compound & symmetry & case & functional & remark & result \\
\hline
antipolar orthorhombic (Pbca) ZrO2 with Sr on 6.25% of the cation sites and Mo on 6.25% of the cation sites & - & stress-free, one quasi-random Zr28Sr2Mo2O64 cell & r²SCAN & not checked against measurements & E − E_Pca2_1 -2.3 meV per formula unit \\
ordered In$_{0.75}$Al$_{0.25}$As & P$\bar{4}$3m & point defect $\mathrm{K_{In}}$, an ordered alloy & r2SCAN+rVV10 with HSE06 band edges & a further charge may be stable & maximum stable charge state, q$_{max}$ 0.00 e; q$_{min}$ (lowest stable charge state) -2 e \\
α-cristobalite SiO$_{2}$(101) surface with 4.9 single silanol groups/nm² & - & reaction O-Ti(C5Me5)(OMe)2* + H2O → O-Ti(C5Me5)(OH)(OMe)* + MeOH (co-reactant's ligand exchange; following O-H* + Ti(C5Me5)(OMe)3 → O-Ti(C5Me5)(OMe)2* + MeOH; the grafted Ti is bonded to one O of the surface), 1.63 nm² cell & HSE06-D3(BJ)//r2SCAN+rVV10 & r2SCAN+rVV10 missed its lab check on barriers & intrinsic activation energy (adsorbed state to transition state) 0.87 eV; transition-state energy relative to the separated reactants 0.15 eV; reverse energy barrier from the product state before desorption 0.06 eV; overall energy barrier including desorption (largest rise from any state to a subsequent one) 0.87 eV \\
a 6-layer stack of WS2 in AbA CaC BcB CaC AbA BcB stacking & - & sites lettered from the bottom, anions in capitals & optB86b-vdW & not checked against measurements & computed E$_{gap}$ 1.07 eV \\
solid Ta(C5H15N2Si)(NtBu)(NMe2)2 (C5H15N2Si has SMILES CN(C)[N-][Si](C)(C)C) & - & molecular crystal, space group P21/c, 8 formula units per primitive cell & rev-vdW-DF2 & this method missed its lab check on differences between like compounds; this functional's sublimation energies depend on the pseudopotentials & ΔE$_{sub}$ (static, no vibrations) 116.0 kJ/mol; molar enthalpy of sublimation at T = 298 K, taken as the electronic sublimation energy minus 2RT 111.0 kJ/mol; E$_{coh}$ (relative to isolated molecules at the in-crystal geometry) 119.5 kJ/mol; energy of the gas-phase optimised molecule relative to the isolated molecule in its crystal conformation -3.5 kJ/mol \\
bare tetragonal SrTiO3(001), SrO-ended & - & ordered monolayer of the sulfonic acid C18H38O3S (R-SO3H → RSO3* + H*, R = octadecyl, H* on a surface anion), 3.3 molecules per nm², 1 per cell & r2SCAN+rVV10 on rev-vdW-DF2 geometries & not checked against measurements & ΔE$_{rxn}$ per molecule (vs uncoated surface + gas, negative if favourable) -4.48 eV \\
V_O near an interface of ZrO$_{2}$/SiO$_{2}$/Si(001) & - & 3.7 Å into the amorphous ZrO2 from interface 3, the second interface of SiO2 with ZrO2, at a site bonded to 3 Zr, Fermi level at the VBM of Si, against O2 molecules & HSE & one site in one model; not checked against measurements & E$_{f}$ (q = +1) 5.52 eV; E$_{f}$ (q = 0) 6.09 eV \\
non-crystalline Ga-Zn oxide of metal composition Ga:Zn = 5:1 & - & O atom (bonded to 3 Ga; 2.83 Å from the defect) at interstitial H (charge +1; as a hydroxyl; nearest metals Ga at 2.4 Å, Zn at 2.6 Å, Ga at 2.6 Å, Zn at 3.1 Å and Ga at 3.1 Å) & r²SCAN & not checked against measurements; a learned potential made the glass; includes a lasting rearrangement of the glass; without the cell's charged background, about 0.2 eV higher per unit of positive charge; with the core hole its sign may differ & O 1s binding energy shift without final-state effects, relative to the O average in the defect-free film 0.19 eV; initial-state oxygen 1s core-electron binding energy minus that of the same atom without the defect 0.13 eV \\
gaseous Nd(C2H12B2N)3(thf) (C2H12B2N has SMILES [BH3-][N+]([BH3-])(C)C) & - & from the crystal with space group Pca21, 8 formula units per primitive cell, an ordered model of a disordered crystal & rev-vdW-DF2 & - & permanent dipole moment 4.37 D; average neodymium–oxygen bond length 2.541 Å; average neodymium–boron bond length 2.860 Å \\
non-crystalline Ga-Zn oxide of metal composition Ga:Zn = 1:5 & - & Zn atom (bonded to 3 O; to 4 O without the defect; 2.53 Å from the defect) at an O vacancy (charge +2; the missing O was bonded to 1 Ga and 3 Zn; nearest metals Zn at 2.3 Å, Zn at 2.4 Å, Zn at 2.5 Å, Ga at 3.1 Å and Zn at 3.4 Å) & HSE06 on r2SCAN geometries & such values missed their lab check; a learned potential made the glass; includes a lasting rearrangement of the glass & C_Q(⁶⁷Zn) 59.9 MHz \\
2H-AlN & - & point defect $\mathrm{Fe_{Al}}$, charge +1, spin 2, about C3v symmetry, nucleus: N with 1 Fe at 1.89 Å and 3 Al at 1.95 Å, 1.89 Å from the atom with the most spin & r2SCAN on HSE06 geometries & in a test radical the isotropic part was over 25% off the all-electron value & isotropic ¹⁴N hfcc 0.37 MHz; axial part b of the ¹⁴N hyperfine interaction (A∥ = a$_{iso}$ + 2b) -2.55 MHz \\
Ru & P6$_{3}$/mmc & solute Os atoms & optB86b-vdW on r2SCAN geometries & the same calculation in r2SCAN missed its lab check on differences between solutes & equilibrium activation energy for diffusion by the vacancy mechanism, relative to its most stable site 5.51 eV \\